Calculated properties

Mn4Fe7RhSi4 [P-43m, No. 215] | PBEsol | DOS within ~0.4 eV of EF 0.806 states/eV per atom | spin polarisation in the vicinity of the Fermi level 83.11 % | maximum spin magnetic moment on a single atom 2.485 Bohr magnetons
Sr2RhCoSi2 [P-4m2, No. 115] | MACE-MPA-0 (machine-learned potential) | formation energy -0.61 eV atom⁻¹
La5SiTe4 [I4/m, No. 87] | r2SCAN | formation energy -1.69 eV atom⁻¹
In3Al2P5 [Cm], (010) surface, 4.0 Å film | HSEsol (remark: doubtful: it includes the strain energy of another functional's geometry) | specific surface energy 0.69 J/m^2
CrB4 [Immm, No. 71] | LDA | DOS within ~0.4 eV of EF 0.140 states/eV per atom
Si2GeSn [P1], As substituting for Sn (next to 4 Si), 1 in 8 | PBEsol | a-axis lattice constant 4.071 angstrom | unit cell dimension b 6.607 angstrom | lattice parameter c 7.589 angstrom | average distance from the dopant site to its 4 nearest neighbors 2.404 angstrom | volumetric strain based on volume per atom -1.544 %
FrRb2Br3(10-10) surface [P-3m1, No. 164], thickness t = 4.3 Å | PBEsol | valence band maximum below the vacuum level 5.14 eV
Co3Ni8(100) surface [C2/m, No. 12], thickness t = 3.8 Å | PET-OMat-S (machine-learned potential) | specific surface energy 2.51 J/m^2
NiAs-type NbS(10-10) surface, thickness t = 11.3 Å | r2SCAN | DOS within ~0.2 eV of EF 0.582 states/eV per atom
ScIrGa [Pnma, No. 62] | PBEsol | frequency of the lowest Γ-point optical mode (negative values denote imaginary frequencies) 45.21 cm⁻¹
stannite Cu2ZnSiTe4, Ni substituting for Zn, 1 out of 4 | AK13 (remark: doubtful: the moment doesn't fit the electron count, so bands are partly filled on this k-mesh) | net spin magnetisation per cell 1.333 Bohr magnetons | maximum spin magnetic moment on a single atom 0.862 Bohr magnetons
LaRu2In2B [P4/mmm, No. 123], neutral La-site vacancy, 24-atom host supercell | r²SCAN+D3(BJ)+SOC | DOS within ~0.4 eV of EF 0.462 states/eV per atom
SrCaMo2O8 [I-4m2, No. 119], neutral Sr self-interstitial, vs. pure elements, 36 atoms/cell | LDA (remark: doubtful: it includes the strain energy of another functional's geometry) | energy of formation -1.27 eV
D019 MoIr3 | PET-MAD-S 1.6 (machine-learned potential) | formation energy -0.36 eV atom⁻¹
Ca8Rh [Fm-3m, No. 225] | PBEsol | frequency of the lowest Γ-point optical mode (negative values denote imaginary frequencies) 63.02 cm⁻¹
Sr2Ta5O9 [P4/mmm, No. 123], neutral O-site vacancy (site 1 of 4), vs. pure elements, 32 atoms/cell | SevenNet-l3i5 (machine-learned potential) | energy of formation 5.50 eV
WTiO4(110) surface [I4_1md, No. 109], thickness t = 11.9 Å | HSE12 | DOS within ~0.2 eV of EF 0.239 states/eV per atom
CsGeO6I [P312, No. 149], neutral F interstitial, vs. pure elements, 27 atoms/cell | r2SCAN | energy of formation 0.30 eV
Ta7NbN4 [P3m1], neutral Ta vacancy (site 2 of 7), 48-atom cell | r2SCAN | DOS within ~0.4 eV of EF 0.417 states/eV per atom
Zr6MnSn2 [P-62m, No. 189] | PET-OMat-S (machine-learned potential) | VRH shear modulus G 49.65 GPa | E_Hill 128.3 GPa | elastic constant C11 170.0 GPa | elastic constant C12 71.49 GPa | elastic constant C13 79.53 GPa | elastic constant C33 129.5 GPa
Ti3Pd4(101) surface [I4/mmm, No. 139], thickness t = 9.6 Å | rev-vdW-DF2 | workfunction 4.05 eV
ZrTi4VN6 [P1, No. 1] | r2SCAN | a-axis lattice constant 3.032 angstrom | unit cell dimension b 6.057 angstrom | lattice parameter c 6.790 angstrom
Ag2SiTe3(010) surface [Cmc2_1, No. 36], thickness t = 11.4 Å | PBEsol | specific surface energy 0.22 J/m^2
Ti6WO12(10-11) surface [R-3, No. 148], thickness t = 11.3 Å | r²SCAN+D3(BJ) | maximum spin magnetic moment on a single atom 0.441 Bohr magnetons
TiVPd4 [C2/m, No. 12] | AM05 (remark: doubtful: it includes the strain energy of another functional's geometry) | energy relative to the composition-weighted average of VPd2 and TiPd2 in their Immm forms 7.898 meV per atom
SrCaHgAs2 [Cmc2_1, No. 36] | PBEsol+D3 (remark: doubtful: it includes the strain energy of another functional's geometry) | formation energy -1.05 eV atom⁻¹
Ti3Rh [Cmcm, No. 63], Ta substituting for Ti (site 1 of 2), 1 out of 24 | r2SCAN | energy of substitution 0.25 eV
CuZn2AlS4 [I-42m, No. 121], Pb substituting for Al, 1 out of 5 | PBE0-1/3 (remark: doubtful) | calculated largest energy gap near the Fermi level 1.777 eV
delta′-Ti2N, Bi substituting for Ti, 1 out of 20 | LDA (remark: doubtful: it includes the strain energy of another functional's geometry) | energy of substitution 5.51 eV
LaYSi2 [Amm2] | r²SCAN+D3(BJ) | calculated bandgap 0.00 eV
TaWCN(11-20) surface [P-6m2, No. 187], thickness t = 5.8 Å | PBEsol | DOS within ~0.2 eV of EF 0.604 states/eV per atom
MoCoGe [Pnma, No. 62] | PET-OMat-S (machine-learned potential) | formation energy -0.16 eV atom⁻¹